compound & space group & method & heat of formation [eV atom⁻¹] \\
\hline
BaMg$_{3}$La$_{2}$ & P4/mmm, no. 123 & r2SCAN & -0.09 \\